Calculated properties

When a substitutional nitrogen impurity neighboring a substitutional platinum impurity in diamond cubic silicon (charge 0, spin 1/2, about C1 symmetry, nucleus: Si with 4 Si at 2.35 to 2.37 Å, 3.83 Å from the atom with the most spin) is calculated with r2SCAN on HSE06 geometries (remark: this charge is never the stable one; the isotropic part lacks core polarization), the isotropic ²⁹Si hyperfine coupling a is -41.2 MHz and the axial ²⁹Si hyperfine coupling b (A∥ = a + 2b) is -4.30 MHz.

When the dissociation of an isolated GeF3I molecule into GeF2I and F⁻ upon capture of a free electron is calculated with ωB97M-V//ωB97X-D3(BJ) (remark: not checked against measurements), the thermochemical threshold energy at 0 K is 1.70 eV.

We ran PBEsol on the Si adatom on the Si-terminated (021) surface of C49 ZrSi2 (ideal, unreconstructed surface) (remark: the same calculation in r2SCAN missed its lab check on pure metals' adatoms; another, rearranged cut of this plane is lower; this ideal face wouldn't be stable in equilibrium) and found that its migration barrier (along [100]) is 0.14 eV and its migration barrier counted from the lowest metastable state on its path (along [100]) is 0.14 eV.

When Si/Ti-terminated TiSi(210) with one Si atom 0.7 Å below the surface replaced by N (axes b < c < a, N relaxes off the site) is calculated with rev-vdW-DF2 (remark: this method missed its lab check on pure metals), the substitution energy (N taken from gaseous NH3 minus 3/2 H2, Si returned to solid Si) is 1.09 eV and the segregation energy (from the like site 5.0 Å deep, negative if this site is favored) is -0.11 eV.